First-principles data

gas-phase dissociative electron attachment e⁻ + CoCp(CO)2 → CoCp(CO)⁻ + CO | CCSD(T)//ωB97X-D3(BJ) (remark: not checked against measurements; some of this molecule's thresholds have a large triples correction) | thermochemical reaction threshold ΔE(0 K) 0.83 eV
the gas-phase dissociative ionization e⁻ + SiMe2Et → SiMe2⁺ + C2H5 + 2 e⁻ | CCSD(T)//ωB97X-D3(BJ) (remark: not checked against measurements) | thermochemical reaction threshold ΔE(0 K) 10.34 eV